Computed values

With LAK, we obtain for Cl5 Cs2 Tl1 (I4mm) (-0.75% uniaxial deformation along [110]) an electron effective mass m* of 0.64 m0.
Calculations on Ag1 Au1 La2 O4 (P$\bar{1}$) with PBEsol+D3(BJ) yield an electron effective mass m* of 0.63 m0.
With DFT-HSE06, we obtain for Ag5 Cl1 Te2 (C2/m) an electron effective mass m* of 0.40 m0.
Calculations on O6 Pd2 Se1 Te1 (Cm) (-1% uniaxial deformation along [010]) with DFT-HSE06 yield an electron effective mass m* of 0.79 m0.
With DFT (LDA), we obtain for Cs2MnF4 (I4/mmm) (remark: not the ground state; doubtful) an electron effective mass m* of 2.35 m0.
Calculations on C$_{34}$H$_{16}$ (P2$_1$/c) ((001) biaxial strain, ε$_∥$ = -2.25%, ε$_⊥$ = 0) with PBEsol+D3(BJ) yield an electron effective mass m* of 1.26 m0.
Calculations on Cu2 Hg1 S2 Se1 Si1 Te1 (Cm) (+2% uniaxial deformation along [001]) with DFT-r2SCAN (remark: doubtful) yield an electron effective mass m* of 0.15 m0.
With WC, we obtain for B6 Ca1 O12 Pb2 (R$\bar{3}$) an electron effective mass m* of 1.96 m0.
Calculations on Cu2 Mg1 S1 Se3 Si1 (Cm) ((001) in-plane biaxial strain of -1.6%) with WC yield an electron effective mass m* of 0.16 m0.
With DFT-r2SCAN, we obtain for Cd1 O4 Sn1 Zn1 (Pmma) (-2% uniaxial deformation along [001]) an electron effective mass m* of 0.21 m0.
With DFT-r2SCAN, we obtain for Cd1 Pb3 S2 Se2 (R3m) (remark: doubtful) an electron effective mass m* of 0.18 m0.
Calculations on Sn2LaTaO6 (R-3) with mBJ yield an electron effective mass m* of 2.27 m0.